Computed values

crystal	space group	system	method	remark	heat of formation [eV atom⁻¹]
Ga5NAs2Sb2	R3m	-	r2SCAN	-	-0.11
Sr3Pb5O8	Cm	-	MACE-MPA-0 (machine-learned potential)	-	-1.81
NpNi2Si2	I4/mmm	-	r2SCAN	doubtful: the cell isn't fully relaxed	-0.71
NiCo3Al4	P4/mmm	-	optB88-vdW	-	-0.62
ZrPt2S3Se3	P3m1	-	r2SCAN+D3(BJ)	-	-0.84
ScTiPt	P-62m	-	PET-OMat-S (machine-learned potential)	-	-0.85
In6NP4As	P3m1	-	PBEsol	-	-0.07
Sc2FeAlC	P4/mmm	-	LDA	-	-0.52
Ba2TiO3F2	P4/nmm	-	HSE06	-	-3.51
CoPtNi2Si4	Amm2	Amm2 order with 60% unlike pairs	LDA	doubtful: it includes the strain energy of another functional's geometry	-0.40
BeCd3TeSe3	R3m	-	MACE-MPA-0 (machine-learned potential)	-	-0.56
Y5ScSb6	C2/m	-	HSE06	doubtful: it includes the strain energy of another functional's geometry	-1.35
La2V2B3	C2/m	-	PET-OMat-S (machine-learned potential)	-	-0.03
B5P2AsSb2	P1	P1 order with 56% unlike pairs	LAK	doubtful: it includes the strain energy of another functional's geometry	0.02
Hf6C	P-31m	-	PET-OMAD-S (machine-learned potential)	-	-0.26
Hf2WSi2Ge	Cmmm	-	LDA	doubtful: it includes the strain energy of another functional's geometry	-0.34
Pd2Cd	P63/mmc	-	LDA	doubtful: it includes the strain energy of another functional's geometry	-0.30
Ag7AuAl2Sb	Cm	-	rMS-RPBEl	doubtful: it includes the strain energy of another functional's geometry	-0.10
Ta2Mo5	C2/m	-	r2SCAN	-	-0.15
W5TaNi2	P-4m2	-	r2SCAN+rVV10	-	0.14
K2PbCl4	C2/m	-	PBEsol	-	-1.63
ZrTa3Ga2	Fmm2	-	PBEsol	-	-0.30
Pb6Si3C	R3m	-	LDA	doubtful: it includes the strain energy of another functional's geometry	0.77
C12H4I4Te2S4	P-1	-	vdW-DF2	-	0.15
AlBiO3	C2/m	-	N12	-	-2.07
Ag2ZnSnS3Te	Cm	-	PBEsol+D3	doubtful: it includes the strain energy of another functional's geometry	-0.29
Mo2RhNi	P4/mmm	-	OFR2	-	-0.06
ordered Rb0.5Na2.5As	Immm	-	PET-OMat-S (machine-learned potential)	-	-0.37
Cu2Ga2S3Te	C2	-	MACE-MPA-0 (machine-learned potential)	-	-0.47
BiHBrI	P3m1	-	rev-vdW-DF2	-	-0.40
AsRhF6	R-3	-	LDA	doubtful: it includes the strain energy of another functional's geometry	-1.86
C2H6N4Se2	P21/c	-	r2SCAN+D3(BJ)	-	0.04